crystal	space group	system	functional	result
Li4SrP2	R-3m	holes	HSE06 + spin-orbit coupling	highest power factor over relaxation time (300 K) 8.6 ×10¹⁰ W/(m K² s); highest power factor over relaxation time (600 K) 22 ×10¹⁰ W/(m K² s); highest power factor over relaxation time (900 K) 38 ×10¹⁰ W/(m K² s)
Sm3WO9B	P63	temp. 600 K	r²SCAN	lattice thermal conductivity 1.8 W/(m K); isotopically pure lattice thermal conductivity 1.9 W/(m K); lattice thermal conductivity in 100 nm grains 1.6 W/(m K); lattice thermal diffusivity 0.60 mm²/s; isochoric heat capacity 2.99 MJ/(m³ K); heat capacity weighted anharmonic linewidth percent of frequency 5.1
FeNa3O3	P21/c	-	r2SCAN+U	rms displacement along one axis at 0 K (Na) 0.065 Å; rms displacement along one axis at 0 K (Fe) 0.041 Å; rms displacement along one axis at 0 K (O) 0.062 Å
BiAs3S6	P21/m	p-type carriers	HSE06 + spin-orbit coupling	Seebeck coefficient at 900 K (doping 1e+18 per cm³) 673 μV/K; Seebeck coefficient at 900 K (doping 1e+19 per cm³) 502 μV/K; Seebeck coefficient at 900 K (doping 1e+20 per cm³) 306 μV/K; Seebeck coefficient at 900 K (doping 1e+21 per cm³) 130 μV/K